Task: estimate the PBEsol result for neutral interstitial Rb in RbNaTeBr₆ (P312) (27-atom cell, μ_i = μ_i(pure element)).
Answer: E_form -1.62 eV

Task: estimate the OFR2 result for a neutral Al vacancy defect (6-fold site) in Ir₂Al₃ (P3̄m1) (supercell of 45 atoms, under aluminum-rich conditions) (remark: doubtful: it includes the strain energy of another functional's geometry).
Answer: E_form 3.15 eV

Task: estimate the HSE06 result for a neutral In vacancy defect (site 2 of 2) in ScIn₂GaO₆ (Cm) (30-atom cell, μ_i = μ_i(pure element)) (remark: doubtful: it includes the strain energy of another functional's geometry).
Answer: E_form 8.62 eV

Q: What does PBEsol give for a neutral Mo vacancy defect (site 3 of 7) in W₃Mo₁₃ (Amm2) (supercell of 32 atoms, under molybdenum-rich conditions) (remark: doubtful)?
A: The E_form is 3.06 eV.

Q: What does r²SCAN give for a neutral Al vacancy defect (site 1 of 6) in GaAl₆P₂As₅ (Imm2) (28-atom cell, μ_i = μ_i(pure element)) (remark: doubtful: the cell, or its vacuum, may be too small for this result)?
A: The E_form is 3.98 eV.

Task: estimate the HSE06 result for a neutral Ga vacancy defect (site 1 of 5) in InGa₅AlP₇ (Imm2) (28-atom cell, μ_i = μ_i(pure element)) (remark: doubtful: it includes the strain energy of another functional's geometry).
Answer: E_form 5.41 eV

Q: What does PBEsol give for neutral interstitial Cd in Cd₅B₃O₉Cl (Cm) (36-atom cell, μ_i = μ_i(pure element))?
A: The E_form is 3.52 eV.

Q: What does r²SCAN give for a neutral Au-on-Cu antisite defect (site 2 of 7) in AuCu₁₄Al (Amm2) (48-atom cell, μ_i = μ_i(pure element))?
A: The E_form is 0.01 eV.

Task: estimate the HSE06 result for a neutral N vacancy defect (site 4 of 6) in ScAl₂N₃ (P3m1) (48-atom cell, μ_i = μ_i(pure element)) (remark: doubtful: it includes the strain energy of another functional's geometry).
Answer: E_form 5.10 eV

Task: estimate the PBEsol result for a neutral Ga vacancy defect (site 5 of 5) in Ga₅AlAs₂Sb₄ (Cm) (36-atom cell, μ_i = μ_i(pure element)) (remark: doubtful).
Answer: E_form 1.69 eV

Task: estimate the r²SCAN result for a neutral Si vacancy defect (site 6 of 7) in SnSi₇ (P2₁/m) (supercell of 32 atoms, under silicon-rich conditions).
Answer: E_form 2.82 eV

Q: What does r²SCAN give for a neutral Cu vacancy in BaCuBiTe3 (P-1) (36-atom cell, from the pure elements)?
A: The E_form is 0.27 eV.

Q: What does PBEsol give for a neutral Mo-on-Nb antisite defect in NbMo₅ (C2/m) (supercell of 36 atoms, under niobium-rich conditions) (remark: doubtful)?
A: The E_form is 0.30 eV.

Q: What does HSE06 give for a neutral Cu-on-Pt antisite (site 3 of 3) in Ca2Pt4CuSi3 (P-4m2) (30-atom cell, from the pure elements) (remark: doubtful: it includes the strain energy of another functional's geometry)?
A: The E_form is 1.59 eV.

Task: estimate the PBEsol result for a neutral Ca-on-Sr antisite (site 1 of 2) in Sr3Ca4Zn (P4/mmm) (32-atom cell, from the pure elements).
Answer: E_form -0.04 eV

Task: estimate the optB88-vdW result for a neutral Pd vacancy defect (site 1 of 2) in Pd₂Ni₁₂Ge₇ (P6̄) (42-atom cell, μ_i = μ_i(pure element)) (remark: doubtful: it includes the strain energy of another functional's geometry).
Answer: E_form 0.69 eV